First-principles data

NaCd₂InS₄ (I4̄2m, No. 121)
functional: r2SCAN+D4
static permittivity: 7.9

Sb2Te3 (Fdd2)
functional: DFT (PBEsol)
remark: doubtful: it relaxed to a cell whose proportions differ from the given one's by over 8%
bulk modulus: 24 GPa
observed: Sb2Te3 (R-3m): bulk modulus = 44.8 GPa (single crystal)

Ti₄C₂AsSe (P6̄m2, No. 187)
functional: r2SCAN+SOC
density of states within about 0.2 eV of the Fermi level: 0.417 states/eV per atom

Rh₂PdAuNi₄Ge₄ (I4mm, No. 107), +1.6% biaxial strain in the (001) plane, other dimensions held
functional: r2SCAN meta-GGA
theoretical band gap: 0.00 eV